Simulation summary

r2SCAN gives Hf diffusion within the Σ5 symmetric tilt grain boundary with (210) boundary plane and [001] tilt axis in fcc Ir (remark: this method missed its lab check) a migration barrier of the pair of substitutional Hf and a vacancy on Ir sites (along [001]) of 2.45 eV, a migration barrier of the pair of substitutional Hf and a vacancy on Ir sites (along [1-20]) of 3.01 eV and a migration barrier of the Hf interstitial or interstitialcy (along [001]) of 2.55 eV.